Simulation summary

Compound, Space group, expt., Method, Remark, Formation enthalpy [eV/atom]
NiSSi, "Pca21, no. 29", -, HSE, -, -0.48
75R-SiC, R3m, "SiC (phase not stated): formation enthalpy -15 kcal/mol, or -0.325 eV/atom (298 K)", GGA-PBEsol, -, -0.27
LaSe2, Pma2, -, r²SCAN, -, -2.02
Se5Sn3Te, "R3, no. 146", -, SevenNet-l3i5 (machine-learned potential), doubtful: it includes the strain energy of another functional's geometry, -0.29
Ga3O2Y6, "I4/mmm, no. 139", -, SevenNet-l3i5 (machine-learned potential), -, -1.39
Ag3In2, "Fddd, no. 70", -, GGA-PBEsol, -, 0.02
AsB2In2N3, "P3m1, no. 156", -, RPA@r2SCAN, -, 0.17
CoGeNi2, "F-43m, no. 216", -, RPA@PBEsol, doubtful: it includes the strain energy of another functional's geometry, -0.09
Al7Pt5, "Amm2, no. 38", -, GGA-PBEsol, -, -0.73
Ti2Rh2ZnCu, C2/m, -, MS2, doubtful: it includes the strain energy of another functional's geometry, -0.51
AuBiCd2Sn, "P3m1, no. 156", -, SCAN+rVV10, doubtful: it includes the strain energy of another functional's geometry, 0.01
CdGa2SiO6, R3, -, MACE-MPA-0 (machine-learned potential), -, -1.95